Relaxed structures from a DFT study of W on Si's site at the Si core of the basal 90° Shockley partial in SiC (P63mc)

They can include metastable forms and reference structures, such as a clean host or a free molecule. Learned potentials proposed many of the starting structures, and made any amorphous part.

The defect in the dipole's cell (C448Si447W, charge +2), relaxed in r2SCAN:
896
Lattice="19.5527 -20.1928 -1.5565 17.7566 20.1928 1.5522 0 0 12.3107" pbc="T T T"
C 8.893 -5.503 -0.064
C 17.574 -17.969 -0.004
Si 19.37 -17.343 -0.002
C 19.451 -15.45 -0.006
Si 15.939 -14.797 -0.003
Si 21.242 -14.823 -0.009
C 15.969 -12.909 -0.007
C 21.283 -12.92 -0.013
Si 14.207 -12.275 -0.008
Si 19.512 -12.288 -0.011
Si 24.854 -12.31 -0.021
C 14.205 -10.405 -0.012
C 19.523 -10.395 -0.012
C 24.868 -10.395 -0.017
Si 12.431 -9.79 -0.014
Si 17.744 -9.767 -0.012
Si 23.088 -9.753 -0.014
Si 28.436 -9.767 -0.018
C 12.415 -7.918 -0.02
C 17.725 -7.874 -0.013
C 23.086 -7.836 -0.014
C 28.449 -7.832 -0.012
Si 8.886 -7.35 -0.036
Si 14.174 -7.284 -0.014
Si 19.494 -7.241 -0.013
Si 24.869 -7.193 -0.013
Si 30.249 -7.229 -0.009
C 14.134 -5.407 -0.011
C 19.443 -5.35 -0.013
C 24.852 -5.266 -0.015
C 30.285 -5.319 -0.005
Si 10.648 -4.887 -0.021
Si 5.413 -4.81 -0.021
Si 15.878 -4.749 -0.01
Si 21.206 -4.706 -0.016
Si 32.107 -4.715 -0.001
Si 26.645 -4.602 0.013
C 10.656 -3.057 -0.011
C 5.494 -2.925 -0.018
C 15.778 -2.858 -0.004
C 21.091 -2.809 -0.02
C 32.202 -2.809 0.005
C 26.632 -2.609 0.045
Si 13.99 -2.255 0
Si 3.795 -2.237 0.013
Si 19.264 -2.198 -0.012
Si 30.435 -2.159 0.011
Si 24.681 -2.097 -0.029
C 13.786 -0.368 0.024
C 19.047 -0.313 -0.005
C 30.693 -0.261 0.006
C 36.007 -0.308 0.005
C 4.056 -0.345 0.075
Si 5.934 0.244 0.125
Si 11.99 0.228 0.069
Si 27.295 0.538 0.396
Si 9.406 0.203 1.2
C 8.075 -3.027 1.362
Si 25.117 0.53 1.353
C 8.966 2.095 1.412
C 20.229 -17.98 1.54
C 22.117 -15.465 1.532
C 16.804 -15.435 1.534
Si 23.919 -14.851 1.523
Si 18.585 -14.808 1.532
C 13.325 -12.884 1.532
C 18.623 -12.913 1.529
C 23.953 -12.937 1.521
Si 16.858 -12.281 1.529
Si 22.179 -12.294 1.525
C 11.55 -10.411 1.527
C 16.861 -10.399 1.527
C 22.194 -10.391 1.525
C 27.542 -10.409 1.52
Si 9.774 -9.803 1.522
Si 15.086 -9.777 1.527
Si 20.411 -9.761 1.527
Si 25.763 -9.755 1.522
C 9.767 -7.942 1.51
C 15.066 -7.895 1.525
C 20.398 -7.859 1.526
C 25.768 -7.827 1.525
Si 11.533 -7.324 1.525
Si 16.828 -7.258 1.526
Si 22.174 -7.222 1.525
Si 27.555 -7.191 1.527
C 6.261 -5.454 1.516
C 11.513 -5.465 1.527
C 16.778 -5.372 1.528
C 22.133 -5.322 1.522
C 27.567 -5.257 1.535
Si 8.033 -4.875 1.456
Si 13.245 -4.788 1.527
Si 18.531 -4.727 1.526
Si 23.906 -4.667 1.519
Si 29.4 -4.67 1.538
C 2.893 -2.871 1.544
C 13.171 -2.898 1.538
C 18.418 -2.833 1.528
C 23.808 -2.763 1.503
C 29.475 -2.768 1.548
Si 6.376 -2.357 1.527
Si 11.398 -2.312 1.524
Si 16.611 -2.218 1.537
Si 21.953 -2.173 1.513
Si 33.144 -2.187 1.548
C 21.719 -0.289 1.503
C 33.375 -0.292 1.533
Si 19.898 0.332 1.524
Si 35.174 0.332 1.543
C 14.38 2.176 1.547
C 19.721 2.222 1.533
C 24.92 2.374 1.528
Si 5.181 2.797 1.546
Si 10.75 2.755 1.513
Si 16.148 2.821 1.541
Si 21.455 2.872 1.531
C 5.246 4.698 1.536
C 10.686 4.658 1.529
C 16.065 4.711 1.538
C 21.391 4.754 1.538
Si 7.055 5.306 1.508
Si 12.467 5.313 1.537
Si 17.832 5.357 1.538
Si 23.134 5.42 1.548
C 7.077 7.23 1.525
C 12.444 7.224 1.539
C 17.797 7.251 1.54
C 23.116 7.291 1.545
C 28.425 7.322 1.545
Si 10.655 7.848 1.536
Si 16.011 7.868 1.54
Si 21.337 7.895 1.541
Si 26.651 7.923 1.546
C 10.66 9.769 1.541
C 16.009 9.762 1.543
C 21.329 9.769 1.541
C 26.645 9.778 1.537
Si 14.233 10.395 1.544
Si 19.558 10.399 1.542
Si 24.868 10.389 1.538
C 14.257 12.303 1.549
C 19.575 12.288 1.545
C 24.869 12.253 1.534
Si 16.047 12.924 1.549
Si 21.35 12.901 1.542
C 21.394 14.782 1.544
Si 27.692 -2.084 1.614
C 11.156 -0.423 1.59
C 1.344 -0.317 1.558
C 16.393 -0.333 1.555
Si 3.154 0.303 1.572
Si 14.568 0.283 1.581
Si 29.964 0.386 1.584
C 3.35 2.195 1.555
C 30.083 2.282 1.574
Si 31.861 2.892 1.561
Si 26.656 3.009 1.608
C 31.919 4.774 1.552
C 26.66 4.854 1.573
Si 28.424 5.464 1.555
C 16.104 14.819 1.553
Si 17.9 15.447 1.553
C 18.011 17.344 1.561
Si 16.266 17.989 1.561
C 6.746 -0.522 1.76
C 28.196 -0.231 1.801
C 8.278 -0.526 2.472
Si 8.811 -2.357 2.905
Si 8.886 -7.337 3.044
C 8.882 -5.479 3.019
Si 10.622 -4.831 3.048
Si 24.695 -2.117 3.024
C 24.427 -0.231 2.959
Si 22.563 0.367 3.023
Si 7.94 2.718 2.971
C 7.952 4.641 3.026
C 17.573 -17.967 3.078
Si 19.368 -17.341 3.078
C 19.45 -15.448 3.072
Si 15.952 -14.781 3.073
Si 21.241 -14.822 3.069
C 15.976 -12.899 3.071
C 21.282 -12.919 3.065
Si 14.21 -12.276 3.071
Si 19.512 -12.287 3.068
Si 24.855 -12.313 3.057
C 14.207 -10.407 3.068
C 19.522 -10.395 3.066
C 24.869 -10.397 3.061
Si 12.434 -9.794 3.065
Si 17.744 -9.767 3.067
Si 23.087 -9.756 3.064
Si 28.436 -9.765 3.061
C 12.421 -7.928 3.059
C 17.725 -7.874 3.066
C 23.082 -7.842 3.064
C 28.447 -7.83 3.068
Si 14.176 -7.285 3.062
Si 19.494 -7.242 3.065
Si 24.863 -7.2 3.063
Si 30.243 -7.217 3.076
C 14.137 -5.409 3.062
C 19.444 -5.35 3.064
C 24.84 -5.282 3.059
C 30.273 -5.295 3.089
Si 5.414 -4.816 3.065
Si 15.877 -4.748 3.067
Si 21.207 -4.706 3.061
Si 32.102 -4.708 3.081
Si 26.63 -4.628 3.064
C 5.499 -2.939 3.074
C 10.578 -2.937 3.054
C 15.774 -2.856 3.072
C 21.098 -2.81 3.056
C 32.196 -2.81 3.092
C 26.584 -2.691 3.058
Si 3.789 -2.247 3.084
Si 13.98 -2.249 3.081
Si 19.271 -2.2 3.064
Si 30.433 -2.121 3.09
C 13.698 -0.368 3.135
C 3.972 -0.349 3.115
C 19.066 -0.315 3.063
C 30.836 -0.253 3.07
C 36.008 -0.305 3.092
Si 5.766 0.241 3.149
Si 0.51 0.321 3.104
Si 17.25 0.311 3.079
Si 32.583 0.357 3.083
C 6.066 2.132 3.069
C 11.66 2.118 3.084
C 17.069 2.203 3.076
C 22.353 2.249 3.066
C 32.711 2.251 3.092
C 27.528 2.383 3.148
Si 2.487 2.831 3.097
Si 13.449 2.781 3.086
Si 18.818 2.845 3.071
Si 24.063 2.933 3.079
Si 34.489 2.87 3.088
Si 29.282 3.006 3.103
C 13.375 4.679 3.077
C 18.738 4.731 3.075
C 24.027 4.802 3.088
C 29.298 4.851 3.088
Si 9.757 5.276 3.063
Si 15.153 5.334 3.078
Si 20.492 5.379 3.075
Si 31.072 5.439 3.089
Si 25.773 5.46 3.1
C 9.757 7.206 3.074
C 15.122 7.236 3.079
C 20.462 7.265 3.078
C 25.767 7.318 3.088
Si 7.978 7.86 3.068
Si 13.333 7.855 3.08
Si 18.68 7.88 3.078
Si 23.99 7.915 3.082
Si 29.312 7.923 3.084
C 13.335 9.761 3.083
C 18.674 9.766 3.08
C 23.984 9.775 3.078
Si 11.558 10.408 3.083
Si 16.9 10.397 3.082
Si 22.211 10.396 3.079
C 11.578 12.33 3.091
C 16.923 12.295 3.086
C 22.22 12.273 3.08
Si 13.377 12.938 3.089
Si 18.704 12.918 3.085
Si 23.993 12.872 3.073
C 13.426 14.839 3.096
C 18.759 14.807 3.09
Si 20.545 15.428 3.087
Si 15.237 15.458 3.095
C 15.345 17.358 3.101
Si 18.918 17.978 3.1
Si 11.819 0.218 3.185
Si 27.89 0.581 3.457
Si 8.34 0.213 4.293
C 8.061 -3.006 4.495
Si 29.988 0.542 4.516
C 8.794 2.081 4.503
C 20.224 -17.979 4.617
Si 22.035 -17.359 4.617
C 22.115 -15.464 4.607
C 16.8 -15.438 4.613
Si 18.583 -14.81 4.612
Si 23.918 -14.849 4.598
C 13.32 -12.894 4.61
C 18.622 -12.914 4.608
C 23.953 -12.937 4.597
Si 16.857 -12.282 4.61
Si 22.178 -12.295 4.603
C 11.55 -10.413 4.605
C 16.861 -10.4 4.608
C 22.193 -10.393 4.603
C 27.541 -10.409 4.598
Si 9.775 -9.805 4.598
Si 15.086 -9.776 4.606
Si 20.411 -9.761 4.605
Si 25.763 -9.756 4.6
C 9.769 -7.945 4.583
C 15.066 -7.894 4.604
C 20.398 -7.858 4.604
C 25.765 -7.828 4.603
Si 11.531 -7.322 4.589
Si 16.827 -7.258 4.605
Si 22.174 -7.223 4.602
Si 27.55 -7.188 4.607
C 6.261 -5.461 4.598
C 11.511 -5.459 4.581
C 16.778 -5.373 4.605
C 22.134 -5.321 4.6
C 27.543 -5.249 4.616
Si 8.025 -4.866 4.556
Si 13.252 -4.799 4.601
Si 18.531 -4.728 4.603
Si 23.91 -4.668 4.597
Si 29.349 -4.619 4.611
C 2.896 -2.865 4.625
C 13.185 -2.92 4.609
C 18.418 -2.834 4.602
C 23.825 -2.754 4.587
C 29.344 -2.631 4.615
Si 11.417 -2.365 4.624
Si 6.38 -2.298 4.61
Si 16.613 -2.219 4.609
Si 21.96 -2.172 4.591
Si 33.144 -2.182 4.622
Si 27.391 -2.088 4.648
C 16.406 -0.333 4.613
C 21.731 -0.289 4.571
C 33.372 -0.288 4.634
Si 14.593 0.285 4.633
Si 19.9 0.332 4.594
Si 35.169 0.335 4.634
Si 25.106 0.405 4.56
C 3.364 2.189 4.64
C 14.396 2.178 4.618
C 19.719 2.221 4.608
C 24.95 2.295 4.614
C 30.142 2.392 4.635
Si 10.681 2.682 4.597
Si 5.201 2.782 4.63
Si 16.155 2.824 4.614
Si 21.453 2.871 4.603
Si 31.898 2.939 4.63
Si 26.652 2.998 4.645
C 10.653 4.618 4.608
C 5.253 4.688 4.617
C 16.069 4.713 4.614
C 21.39 4.753 4.612
C 26.656 4.845 4.643
C 31.939 4.806 4.627
Si 7.062 5.293 4.588
Si 12.45 5.293 4.614
Si 17.834 5.358 4.613
Si 23.131 5.424 4.615
Si 28.423 5.457 4.631
C 7.08 7.222 4.603
C 12.435 7.213 4.616
C 17.799 7.252 4.616
C 23.114 7.294 4.618
C 28.424 7.317 4.625
Si 10.652 7.849 4.614
Si 16.012 7.868 4.617
Si 21.336 7.896 4.617
Si 26.651 7.923 4.624
C 10.659 9.768 4.619
C 16.01 9.763 4.62
C 21.329 9.77 4.618
C 26.644 9.777 4.615
Si 14.233 10.397 4.621
Si 19.558 10.398 4.62
Si 24.869 10.392 4.615
C 14.258 12.305 4.627
C 19.575 12.287 4.623
C 24.87 12.258 4.611
Si 16.048 12.925 4.626
Si 21.35 12.901 4.62
C 16.105 14.82 4.632
C 21.393 14.78 4.623
Si 17.901 15.449 4.631
C 18.013 17.347 4.639
Si 16.267 17.99 4.641
C 6.595 -0.402 4.69
C 1.358 -0.317 4.653
C 26.857 -0.247 4.742
Si 3.181 0.298 4.674
C 11.025 -0.536 4.833
C 9.485 -0.555 5.511
Si 8.977 -2.386 5.97
Si 21.241 -14.824 6.148
C 15.966 -12.911 6.147
C 21.282 -12.921 6.144
Si 14.205 -12.279 6.148
Si 19.511 -12.289 6.146
Si 24.853 -12.311 6.135
C 14.204 -10.408 6.145
C 19.522 -10.396 6.145
C 24.867 -10.396 6.14
Si 12.431 -9.791 6.142
Si 17.744 -9.768 6.146
Si 23.085 -9.757 6.141
Si 28.435 -9.766 6.138
C 12.415 -7.919 6.136
C 17.725 -7.875 6.144
C 23.08 -7.843 6.142
C 28.446 -7.829 6.145
Si 8.886 -7.351 6.119
Si 14.174 -7.284 6.142
Si 19.494 -7.242 6.143
Si 24.86 -7.204 6.141
Si 30.243 -7.217 6.138
C 8.893 -5.504 6.092
C 14.135 -5.408 6.144
C 19.443 -5.35 6.142
C 24.834 -5.287 6.144
C 30.269 -5.294 6.136
Si 10.648 -4.887 6.135
Si 5.413 -4.81 6.135
Si 15.878 -4.75 6.145
Si 21.206 -4.707 6.138
Si 32.094 -4.7 6.147
C 10.656 -3.057 6.144
C 5.494 -2.925 6.138
C 15.778 -2.858 6.149
C 21.094 -2.809 6.13
C 32.171 -2.792 6.147
Si 19.265 -2.198 6.138
Si 30.394 -2.117 6.136
C 19.048 -0.313 6.132
C 24.306 -0.24 6.117
C 30.662 -0.221 6.119
Si 22.501 0.366 6.13
Si 32.51 0.367 6.148
C 11.687 2.119 6.139
C 22.339 2.253 6.142
Si 7.952 2.722 6.09
Si 13.462 2.793 6.149
Si 18.814 2.845 6.148
Si 24.043 2.949 6.131
C 7.956 4.645 6.125
C 24.022 4.81 6.149
Si 9.757 5.279 6.143
Si 7.978 7.86 6.145
C 17.564 -17.97 6.158
Si 19.365 -17.344 6.157
C 19.448 -15.451 6.152
Si 15.937 -14.798 6.15
Si 26.621 -4.64 6.169
C 26.564 -2.707 6.216
Si 13.99 -2.255 6.154
Si 3.795 -2.237 6.17
Si 24.659 -2.122 6.157
C 13.786 -0.368 6.177
C 4.056 -0.345 6.232
C 36.001 -0.305 6.174
Si 11.99 0.228 6.223
Si 0.498 0.322 6.181
Si 17.233 0.311 6.153
C 6.097 2.141 6.186
C 17.063 2.203 6.154
C 32.695 2.251 6.17
C 27.494 2.354 6.197
Si 34.483 2.867 6.17
Si 29.272 2.958 6.172
C 13.38 4.686 6.152
C 18.736 4.731 6.151
C 29.285 4.817 6.172
Si 15.156 5.337 6.152
Si 20.491 5.38 6.151
Si 31.064 5.425 6.164
Si 25.77 5.459 6.167
C 9.758 7.208 6.151
C 15.123 7.238 6.155
C 20.461 7.265 6.155
C 25.767 7.315 6.166
Si 13.334 7.855 6.154
Si 18.68 7.88 6.156
Si 23.989 7.914 6.157
Si 29.311 7.922 6.162
C 13.336 9.761 6.158
C 18.674 9.765 6.159
C 23.985 9.774 6.154
Si 11.558 10.406 6.158
Si 16.9 10.397 6.16
Si 22.211 10.395 6.156
C 11.58 12.326 6.164
C 16.924 12.295 6.164
C 22.22 12.272 6.158
Si 13.377 12.939 6.166
Si 18.705 12.918 6.163
Si 23.994 12.869 6.152
C 13.427 14.841 6.172
C 18.76 14.808 6.168
Si 20.546 15.431 6.166
Si 15.236 15.459 6.171
C 15.344 17.359 6.178
Si 18.92 17.979 6.182
Si 5.934 0.244 6.281
Si 27.252 0.54 6.364
Si 9.406 0.203 7.356
C 8.075 -3.027 7.517
Si 8.034 -4.875 7.612
C 8.966 2.094 7.567
C 20.226 -17.982 7.696
C 22.116 -15.466 7.688
C 16.792 -15.443 7.691
Si 23.918 -14.851 7.678
Si 18.578 -14.812 7.689
C 13.319 -12.898 7.688
C 18.618 -12.916 7.685
C 23.953 -12.938 7.677
Si 16.853 -12.287 7.686
Si 22.178 -12.295 7.682
C 11.55 -10.415 7.682
C 16.86 -10.404 7.684
C 22.193 -10.392 7.682
C 27.541 -10.409 7.676
Si 9.774 -9.805 7.678
Si 15.086 -9.779 7.683
Si 20.411 -9.762 7.683
Si 25.763 -9.757 7.678
C 9.768 -7.944 7.665
C 15.066 -7.897 7.68
C 20.397 -7.86 7.683
C 25.767 -7.827 7.681
Si 11.533 -7.325 7.68
Si 16.827 -7.258 7.682
Si 22.172 -7.224 7.68
Si 27.553 -7.193 7.69
C 6.261 -5.455 7.671
C 11.513 -5.465 7.683
C 16.778 -5.372 7.683
C 22.129 -5.325 7.68
C 27.563 -5.253 7.7
Si 13.245 -4.788 7.682
Si 18.53 -4.726 7.681
Si 23.9 -4.674 7.679
Si 29.4 -4.677 7.69
C 2.893 -2.871 7.7
C 13.171 -2.898 7.693
C 18.417 -2.832 7.68
C 23.791 -2.774 7.678
C 29.467 -2.772 7.696
Si 6.377 -2.357 7.682
Si 11.399 -2.311 7.679
Si 16.61 -2.217 7.69
Si 21.932 -2.171 7.674
Si 27.669 -2.152 7.681
Si 33.125 -2.184 7.692
C 11.157 -0.422 7.745
C 1.344 -0.318 7.716
C 16.392 -0.332 7.705
C 21.659 -0.289 7.651
C 28.169 -0.3 7.669
C 33.321 -0.287 7.701
Si 3.154 0.303 7.729
Si 14.567 0.284 7.733
Si 19.866 0.332 7.672
Si 35.148 0.333 7.706
Si 29.93 0.402 7.705
Si 25.026 0.546 7.659
C 3.35 2.194 7.711
C 14.38 2.176 7.701
C 19.712 2.224 7.685
C 30.067 2.281 7.716
C 24.891 2.399 7.693
Si 5.181 2.797 7.702
Si 10.751 2.755 7.668
Si 16.147 2.821 7.694
Si 21.445 2.878 7.681
Si 31.858 2.893 7.707
Si 26.622 3.019 7.697
C 5.246 4.698 7.692
C 10.686 4.658 7.684
C 16.065 4.711 7.692
C 21.388 4.757 7.69
C 26.659 4.85 7.719
C 31.912 4.771 7.705
Si 7.055 5.306 7.663
Si 12.467 5.313 7.692
Si 17.832 5.357 7.691
Si 23.13 5.424 7.691
Si 28.426 5.456 7.707
C 7.077 7.23 7.681
C 12.443 7.224 7.694
C 17.798 7.251 7.694
C 23.115 7.293 7.695
C 28.425 7.314 7.703
Si 10.654 7.848 7.691
Si 16.011 7.868 7.695
Si 21.335 7.896 7.694
Si 26.651 7.921 7.703
C 10.659 9.769 7.695
C 16.009 9.762 7.698
C 21.329 9.769 7.695
C 26.646 9.776 7.693
Si 14.233 10.396 7.698
Si 19.558 10.399 7.697
Si 24.868 10.388 7.693
C 14.258 12.303 7.703
C 19.576 12.288 7.701
C 24.869 12.252 7.689
Si 16.047 12.925 7.704
Si 21.351 12.901 7.698
C 16.104 14.821 7.709
C 21.394 14.782 7.7
Si 17.9 15.448 7.708
C 18.009 17.346 7.717
Si 16.264 17.991 7.717
C 6.747 -0.522 7.915
C 8.279 -0.527 8.627
Si 8.812 -2.357 9.06
C 24.22 -0.249 9.146
Si 7.941 2.718 9.127
C 17.563 -17.971 9.231
Si 19.362 -17.344 9.232
C 19.446 -15.451 9.227
Si 15.936 -14.8 9.23
Si 21.239 -14.823 9.224
C 15.967 -12.913 9.226
C 21.28 -12.92 9.221
Si 14.206 -12.282 9.227
Si 19.51 -12.289 9.223
Si 24.855 -12.313 9.213
C 14.206 -10.411 9.222
C 19.521 -10.396 9.222
C 24.87 -10.396 9.217
Si 12.434 -9.795 9.22
Si 17.743 -9.769 9.222
Si 23.089 -9.754 9.219
Si 28.436 -9.767 9.217
C 12.421 -7.929 9.214
C 17.724 -7.876 9.221
C 23.087 -7.835 9.219
C 28.449 -7.833 9.225
Si 8.886 -7.338 9.2
Si 14.176 -7.285 9.217
Si 19.493 -7.242 9.221
Si 24.87 -7.194 9.219
Si 30.249 -7.23 9.226
C 8.882 -5.48 9.174
C 14.137 -5.408 9.217
C 19.442 -5.35 9.221
C 24.852 -5.263 9.219
C 30.283 -5.318 9.232
Si 5.414 -4.816 9.221
Si 10.622 -4.831 9.203
Si 15.877 -4.747 9.222
Si 21.204 -4.707 9.218
Si 32.105 -4.714 9.231
Si 26.643 -4.609 9.235
C 5.5 -2.939 9.229
C 10.579 -2.937 9.209
C 15.774 -2.854 9.227
C 21.086 -2.81 9.215
C 32.195 -2.81 9.238
Si 3.79 -2.247 9.239
Si 13.981 -2.249 9.237
Si 19.26 -2.197 9.22
Si 30.429 -2.16 9.242
Si 24.65 -2.102 9.204
C 19.042 -0.312 9.217
C 35.997 -0.306 9.245
Si 17.238 0.312 9.233
Si 22.445 0.366 9.189
C 6.067 2.131 9.224
C 11.661 2.118 9.239
C 17.064 2.204 9.231
C 22.326 2.256 9.222
Si 13.45 2.781 9.241
Si 18.812 2.847 9.226
Si 34.471 2.862 9.247
Si 24.023 2.973 9.232
C 7.952 4.641 9.181
C 13.375 4.679 9.232
C 18.736 4.732 9.23
C 24.014 4.825 9.24
C 29.286 4.816 9.249
Si 9.757 5.276 9.219
Si 15.154 5.333 9.233
Si 20.49 5.382 9.23
Si 31.065 5.422 9.245
C 9.758 7.206 9.229
C 15.122 7.236 9.234
C 20.462 7.267 9.233
C 25.768 7.31 9.244
Si 7.978 7.859 9.223
Si 13.333 7.855 9.235
Si 18.68 7.881 9.233
Si 23.989 7.912 9.237
Si 29.31 7.919 9.241
C 13.335 9.762 9.237
C 18.674 9.766 9.236
C 23.985 9.773 9.233
Si 11.558 10.408 9.234
Si 16.9 10.397 9.237
Si 22.211 10.395 9.234
C 11.577 12.332 9.236
C 16.923 12.295 9.241
C 22.22 12.272 9.235
Si 13.375 12.94 9.239
Si 18.704 12.918 9.241
Si 23.994 12.871 9.228
C 13.422 14.844 9.242
C 18.759 14.807 9.245
Si 20.545 15.428 9.242
Si 15.233 15.461 9.246
C 26.632 -2.564 9.251
C 13.7 -0.367 9.291
C 3.974 -0.349 9.27
C 30.684 -0.261 9.262
Si 5.768 0.24 9.304
Si 11.82 0.218 9.34
Si 0.505 0.319 9.258
Si 32.508 0.353 9.253
W 27.282 0.455 9.33
C 32.676 2.24 9.251
C 27.498 2.375 9.279
Si 2.486 2.83 9.253
Si 29.292 2.968 9.256
Si 25.77 5.453 9.257
C 15.332 17.363 9.251
Si 18.917 17.978 9.256
Si 8.341 0.213 10.449
Si 25.02 0.504 10.623
C 9.769 -7.945 10.738
Si 11.531 -7.322 10.743
C 11.511 -5.459 10.736
Si 8.025 -4.867 10.711
C 8.061 -3.007 10.65
C 23.815 -2.761 10.748
C 21.662 -0.289 10.738
C 8.795 2.081 10.658
Si 7.062 5.293 10.743
C 20.225 -17.98 10.769
Si 22.036 -17.359 10.77
C 22.116 -15.464 10.761
C 16.796 -15.442 10.768
Si 18.58 -14.812 10.766
Si 23.918 -14.849 10.753
C 13.32 -12.897 10.767
C 18.619 -12.916 10.763
C 23.953 -12.936 10.752
Si 16.854 -12.286 10.764
Si 22.179 -12.294 10.758
C 11.551 -10.414 10.758
C 16.86 -10.403 10.761
C 22.194 -10.39 10.758
C 27.541 -10.41 10.753
Si 9.775 -9.806 10.753
Si 15.086 -9.777 10.76
Si 20.412 -9.76 10.76
Si 25.764 -9.755 10.756
C 15.065 -7.894 10.758
C 20.4 -7.858 10.759
C 25.769 -7.823 10.758
Si 16.827 -7.257 10.759
Si 22.176 -7.22 10.758
Si 27.553 -7.187 10.763
C 6.261 -5.461 10.753
C 16.777 -5.372 10.76
C 22.135 -5.319 10.757
C 27.56 -5.234 10.773
Si 13.252 -4.799 10.756
Si 18.529 -4.726 10.76
Si 23.91 -4.664 10.757
Si 29.395 -4.669 10.772
C 2.895 -2.865 10.779
C 13.186 -2.919 10.765
C 18.416 -2.833 10.761
C 29.45 -2.748 10.782
Si 11.418 -2.365 10.779
Si 6.38 -2.298 10.765
Si 16.611 -2.217 10.767
Si 21.94 -2.169 10.751
Si 33.142 -2.19 10.778
Si 27.647 -2.109 10.843
C 6.596 -0.402 10.845
C 1.359 -0.318 10.804
C 16.405 -0.332 10.774
C 33.346 -0.294 10.781
Si 3.182 0.298 10.827
Si 14.592 0.286 10.792
Si 19.865 0.332 10.758
Si 35.156 0.331 10.783
Si 29.882 0.428 10.801
C 3.365 2.189 10.794
C 14.395 2.179 10.775
C 19.709 2.224 10.765
C 30.06 2.294 10.803
C 24.902 2.369 10.769
Si 10.681 2.682 10.752
Si 5.201 2.782 10.785
Si 16.155 2.824 10.771
Si 21.441 2.878 10.764
Si 31.852 2.893 10.793
C 10.653 4.618 10.764
C 5.254 4.688 10.772
C 16.07 4.713 10.771
C 21.386 4.758 10.77
C 26.662 4.828 10.798
C 31.912 4.771 10.786
Si 12.45 5.292 10.769
Si 17.834 5.359 10.77
Si 23.126 5.432 10.778
Si 28.426 5.446 10.795
C 7.08 7.222 10.758
C 12.436 7.212 10.771
C 17.799 7.252 10.772
C 23.112 7.298 10.776
C 28.425 7.308 10.78
Si 10.653 7.849 10.768
Si 16.013 7.868 10.773
Si 21.334 7.898 10.773
Si 26.651 7.919 10.78
C 10.66 9.769 10.772
C 16.009 9.763 10.775
C 21.328 9.771 10.773
C 26.645 9.774 10.77
Si 14.233 10.398 10.775
Si 19.557 10.399 10.775
Si 24.87 10.389 10.771
C 14.257 12.305 10.778
C 19.574 12.287 10.778
C 24.87 12.256 10.766
Si 16.047 12.926 10.78
Si 21.35 12.9 10.776
C 16.103 14.822 10.784
C 21.393 14.78 10.778
Si 17.9 15.449 10.785
C 18.008 17.348 10.793
Si 16.261 17.99 10.793
Si 26.629 2.982 10.87
C 11.026 -0.536 10.989
C 27.959 -0.192 11.046
C 9.485 -0.555 11.667
Si 8.977 -2.386 12.125
C 24.299 -0.236 12.187
Si 7.952 2.722 12.246
Si 0.501 0.321 12.33
Si 17.233 0.311 12.319
Si 22.5 0.364 12.254
Si 32.523 0.353 12.318
C 6.097 2.141 12.34
C 11.687 2.119 12.295
C 17.063 2.203 12.313
C 32.684 2.24 12.326
C 22.335 2.253 12.297
Si 13.462 2.792 12.305
Si 18.814 2.845 12.308
Si 34.476 2.863 12.323
Si 24.033 2.965 12.313
C 7.956 4.645 12.28
C 13.38 4.686 12.308
C 18.736 4.731 12.31
C 24.019 4.821 12.314
C 29.29 4.814 12.333
Si 9.758 5.28 12.298
Si 15.157 5.337 12.308
Si 20.491 5.38 12.311
Si 31.061 5.421 12.327
Si 25.774 5.452 12.338
C 9.758 7.209 12.306
C 15.124 7.238 12.311
C 20.462 7.266 12.312
C 25.769 7.311 12.319
Si 7.978 7.859 12.3
Si 13.334 7.854 12.309
Si 18.68 7.881 12.312
Si 23.99 7.911 12.315
Si 29.311 7.921 12.317
C 13.337 9.76 12.313
C 18.673 9.766 12.314
C 23.985 9.773 12.311
Si 11.56 10.403 12.313
Si 16.9 10.397 12.315
Si 22.211 10.395 12.312
C 11.582 12.321 12.319
C 16.922 12.296 12.318
C 22.22 12.272 12.313
Si 13.378 12.936 12.32
Si 18.704 12.918 12.318
Si 23.994 12.869 12.307
C 13.429 14.838 12.325
C 18.759 14.808 12.322
Si 20.545 15.431 12.32
Si 15.238 15.458 12.326
C 15.343 17.358 12.332
Si 18.919 17.979 12.335
C 27.501 2.369 12.399
Si 29.254 2.951 12.358
